r²SCAN with semicore states run on amorphous mixed oxide of indium, gallium and zinc in the atomic proportions 3:1:2, O atom (bonded to 1 In and 3 Zn at 1.95 to 2.09 Å), sample 2, generated by quenching, no defect introduced (remark: such values missed their lab check; a learned potential made the glass) finished: ¹⁷O QCC (C_Q) = 3.25 MHz